First-principles data

r2SCAN gives an In dangling bond (backed by two P and one O) with Si in place of the In near the interface of Al2O3 on In-terminated InP(001) (depth 0.3 Å in InP from interface 2, between its lower cation-terminated (001) face and Al<sub>2</sub>O<sub>3</sub>) (remark: one site in one model; one charge is only metastable; the defect moves or rebonds away from this site; the same calculation in HSE06 missed its lab check) a transition level above valence band of InP (+1/-2) of 1.71 eV and a transition level above valence band of InP (-1/-2) of 1.60 eV.